Calculated properties

cubic Ir in Fm-3m, molybdenum as a solute on the (111) face, unreconstructed vicinal (332), close-packed B-type steps (triangular microfacet), terrace width 12.5 Å, one Mo per 8.1 Å of step length, Mo adatom at an hcp terrace site
functional: DFT (PBEsol)
local magnetic moment on Mo: 0.0 Bohr magnetons